* methylated amorphous SiO2 as a model for SiOCH, with 2.8 Si–CH3 nm⁻² and 1.4 OH nm⁻², reaction Ru(tmm)(CO)3 → Ru(tmm)(CO)2* + CO (Ru(tmm)(CO)3 = tricarbonyl(trimethylenemethane)ruthenium) at a full inhibitor layer of (dimethylamino)dimethyl(octyl)silane (bound by SiMe2(nOct)(NMe2) + H* → SiC10H23* + C2H7N; 0.7 per nm²), cell footprint 1.45 nm², gas pressure set to 10 Pa: transition-state theory on ωB97M-V//r2SCAN+rVV10 (remark: not checked against measurements; one patch of a glass that a learned potential made; the slab may have a lower form; with estimated vibrations) log10 of the net rate per site in s⁻¹, ignoring competing reactions (150 °C) -14.9, log10 of the net rate per site in s⁻¹, ignoring competing reactions (250 °C) -12.2, log10 of the net rate per site in s⁻¹, ignoring competing reactions (350 °C) -10.3